DFT results

hybrid DFT (HSE06) gives the (C_Si–O_C) defect complex in 4H-SiC (4H polytype, charge +1, spin 1/2, on the hexagonal site of C and the quasi-cubic site of Si, about Cs symmetry, nucleus: Si with 4 C at 1.88 to 1.91 Å, 2.68 Å from the atom with the most spin) (remark: the isotropic part lacks core polarization) an eigenvalue of A(²⁹Si) closest to zero of -53.4 MHz, a ²⁹Si A-tensor principal component of second-largest magnitude of -54.7 MHz and a largest-magnitude principal component of A(²⁹Si) of -66.5 MHz.